formula	space group	case	theory	result	lab value
HfNb2C3	P-3m1	spin-orbit: if heavy	the Boltzmann equation for a metal (on r2SCAN's electron-phonon coupling, with PBEsol's spin-orbit correction)	resistivity due to electron-phonon scattering at room temperature 28.79 μΩ-cm; ρph(300 K) along the best-conducting direction (r2SCAN, SOC-corrected where applicable) 27.76 μΩ-cm; r2SCAN electrical resistivity anisotropy ratio (max/min, including any SOC correction) 1.12; electron mean free path λ at room temperature (r2SCAN, with any SOC correction) 4.5 nm; τ_Drude (300 K, r2SCAN, SOC-corrected where applicable) 6.0 fs; ρ(300 K) for 8 nm × 8 nm wire (r2SCAN, SOC-corrected where applicable) 41.8 μΩ-cm	-
Pt3Zn2Te	I4/mmm	spin-orbit: if heavy	the Boltzmann equation for a metal (on r2SCAN's electron-phonon coupling, with PBEsol's spin-orbit correction)	resistivity due to electron-phonon scattering at room temperature 74.77 μΩ-cm; ρph(300 K) along the best-conducting direction (r2SCAN, SOC-corrected where applicable) 66.60 μΩ-cm; r2SCAN electrical resistivity anisotropy ratio (max/min, including any SOC correction) 1.49; electron mean free path λ at room temperature (r2SCAN, with any SOC correction) 3.7 nm; τ_Drude (300 K, r2SCAN, SOC-corrected where applicable) 7.0 fs; ρ(300 K) for 8 nm × 8 nm wire (r2SCAN, SOC-corrected where applicable) 83.6 μΩ-cm	-
tetragonal Co₃Be₁₃Al₂	I4̄m2, No. 119	spin-orbit: if heavy	phonons alone in r2SCAN, at 300 K	resistivity due to electron-phonon scattering at room temperature 19.80 μΩ-cm; electron mean free path λ at room temperature (r2SCAN, with any SOC correction) 11.9 nm	-
hexagonal TiMoC₂	P6₃/mmc, No. 194	spin-orbit: if heavy	phonons alone in r2SCAN, at 300 K	resistivity due to electron-phonon scattering at room temperature 48.82 μΩ-cm; electron mean free path λ at room temperature (r2SCAN, with any SOC correction) 10.9 nm	-
rhombohedral V₂NH	R3̄m, No. 166	spin-orbit: if heavy	phonons alone in r2SCAN, at 300 K	resistivity due to electron-phonon scattering at room temperature 20.50 μΩ-cm; electron mean free path λ at room temperature (r2SCAN, with any SOC correction) 5.0 nm	-
hexagonal V₂GaC	P6₃/mmc, No. 194	spin-orbit: if heavy	phonons alone in r2SCAN, at 300 K	resistivity due to electron-phonon scattering at room temperature 21.80 μΩ-cm; electron mean free path λ at room temperature (r2SCAN, with any SOC correction) 5.8 nm	-
tetragonal Li₃MgCu₂GaSi	P4̄m2, No. 115	spin-orbit: if heavy	phonons alone in r2SCAN, at 300 K	resistivity due to electron-phonon scattering at room temperature 7.88 μΩ-cm; electron mean free path λ at room temperature (r2SCAN, with any SOC correction) 17.1 nm	-
YTa2C3	P-3m1	spin-orbit: if heavy	the Boltzmann equation for a metal (on r2SCAN's electron-phonon coupling, with PBEsol's spin-orbit correction)	resistivity due to electron-phonon scattering at room temperature 32.75 μΩ-cm; ρph(300 K) along the best-conducting direction (r2SCAN, SOC-corrected where applicable) 28.16 μΩ-cm; r2SCAN electrical resistivity anisotropy ratio (max/min, including any SOC correction) 1.27; electron mean free path λ at room temperature (r2SCAN, with any SOC correction) 4.4 nm; τ_Drude (300 K, r2SCAN, SOC-corrected where applicable) 6.1 fs; ρ(300 K) for 8 nm × 8 nm wire (r2SCAN, SOC-corrected where applicable) 46.7 μΩ-cm	-
rhombohedral Th₄C₃As	R3̄m, No. 166	spin-orbit: if heavy	the Boltzmann equation for a metal (on r2SCAN's electron-phonon coupling, with PBEsol's spin-orbit correction)	resistivity due to electron-phonon scattering at room temperature 71.29 μΩ-cm; ρph(300 K) along the best-conducting direction (r2SCAN, SOC-corrected where applicable) 49.43 μΩ-cm; r2SCAN electrical resistivity anisotropy ratio (max/min, including any SOC correction) 12.50; electronic mean free path ℓ at room temperature 5.2 nm; τ_Drude (300 K, r2SCAN, SOC-corrected where applicable) 9.6 fs; ρ(300 K) for 8 nm × 8 nm wire (r2SCAN, SOC-corrected where applicable) 72.9 μΩ-cm	-
tetragonal KCu₄S₃	P4/mmm, No. 123	spin-orbit: if heavy	phonons alone in r2SCAN, at 300 K	resistivity due to electron-phonon scattering at room temperature 78.05 μΩ-cm; electron mean free path λ at room temperature (r2SCAN, with any SOC correction) 4.0 nm	resistivity = 244 μΩ cm (polycrystal, 298 K, conductivity, pressed pellet)
cubic LiMgAg₆	Fm3̄m, No. 225	spin-orbit: if heavy	phonons alone in r2SCAN, at 300 K	resistivity due to electron-phonon scattering at room temperature 3.41 μΩ-cm; electron mean free path λ at room temperature (r2SCAN, with any SOC correction) 28.0 nm	-
Zr6Al3BC7	R3m	spin-orbit: if heavy	phonons alone in r2SCAN, at 300 K	resistivity due to electron-phonon scattering at room temperature 33.37 μΩ-cm; electron mean free path λ at room temperature (r2SCAN, with any SOC correction) 12.6 nm	-